DFT results

formula & case & theory & remark & result \\
\hline
bare Ru(0001) slab & reaction Ru(EtCp)2 → C14H17Ru* + H* (by C-H scission; Ru(EtCp)2 = bis(ethylcyclopentadienyl)ruthenium) at a full inhibitor layer of methoxytrimethylsilane (bound by SiMe3(OMe) → SiC4H11O* + ½ H2; 2.5 per nm²), 1.57 nm² cell & rev-vdW-DF2//r2SCAN+rVV10 & not checked against measurements & reaction energy before product desorption, relative to the separated reactants -0.11 eV \\
w-AlN:Sc with Sc at 8.33% of cation sites & (0001) film at -3% biaxial strain, one quasi-random Al44Sc4N48 cell, uniform polarization reversal through the layered hexagonal structure & r²SCAN & - & ½ΔP on switching, c-axis component 144.5 μC/cm2 \\
4H-silicon carbide & $\mathrm{Y_{Si}}$ center, on the 2a site with 4 C neighbours at a mean 1.88 Å & DD-RSH-CAM & this method missed its lab check on levels & free-to-bound emission linewidth at 300 K (electron capture in charge state 0) 0.47 eV \\
amorphous phase of In-Ga-Zn-O with 1:3:6 cation stoichiometry & O atom (of a hydroxyl; neighbours Zn at 1.94 Å (which has 3 O), Zn at 2.01 Å (4 O), Zn at 2.15 Å (4 O); H at 0.994 Å; 0.99 Å from the defect) at interstitial H (charge +1; as a hydroxyl; nearest metals Zn at 2.4 Å, Zn at 2.5 Å, Zn at 2.5 Å, Zn at 2.6 Å and Ga at 2.8 Å) & r²SCAN & such values missed their lab check; a learned potential made the glass & electric quadrupole coupling constant C_Q of the O-17 nucleus -4.49 MHz; electric field gradient asymmetry parameter 0.81 \\
monoclinic gallium oxide & $\mathrm{V_{O}}$-$\mathrm{V_{O}}$ associate, on the O site with 3 Ga neighbours at a mean 1.91 Å and the O site with 3 Ga neighbours at a mean 1.87 Å, net spin 1 μB at charge +3 and 0 μB at charge +2, in a metastable form at charge +3 & HISS & one charge is never the lowest (negative U); the pair isn't bound at some charges; the host also self-traps holes; such values missed their lab check & vertical hole photoionization energy of the defect in charge state +3 3.22 eV \\
germanium-doped Hf$_{0.5}$Zr$_{0.5}$O$_2$ in the polar Pca2_1 phase, Ge on 6.25% of cation sites & (111) film at +2% biaxial strain, one quasi-random Hf15Zr15Ge2O64 cell, uniform polarization reversal through the tetragonal structure & r2SCAN+rVV10 & not checked against measurements; the tetragonal structure is distorted & energy barrier for polarization reversal 25.9 meV per formula unit; ΔE between final and initial polarization states, E$_{final}$ − E$_{initial}$, with dopants kept on their original sites 16.6 meV per formula unit; ½ΔP on switching, c-axis component 37.5 μC/cm2; spontaneous polarization P$_s$ perpendicular to the film plane 21.4 μC/cm2 \\
isolated neutral B–Os diatomic system & lowest electronic state found, head-on collision, by centre-of-mass energy & scalar-relativistic MP2 & not checked against measurements; lacks spin-orbit coupling, which matters here & minimum interatomic separation R$_{min}$ in a collision at 1 eV 1.342 Å; minimum interatomic separation R$_{min}$ in a collision at 3 eV 1.298 Å; minimum interatomic separation R$_{min}$ in a collision at 10 eV 1.192 Å; minimum interatomic separation R$_{min}$ in a collision at 30 eV 1.037 Å; minimum interatomic separation R$_{min}$ in a collision at 100 eV 0.818 Å; minimum interatomic separation R$_{min}$ in a collision at 300 eV 0.616 Å \\
CH$_3$CNCH$_2$* → CH$_3$CNCH* + H* on Al/Ir-terminated IrAl(110) & - & rev-vdW-DF2 & - & length of the breaking C-H bond in the transition state 1.45 Å; transition-state imaginary-mode wavenumber with immobile slab atoms, sign dropped 673 cm⁻¹; net Bader charge on the adsorbate in the activated complex -0.32 e; ZPE correction to the forward barrier -0.15 eV \\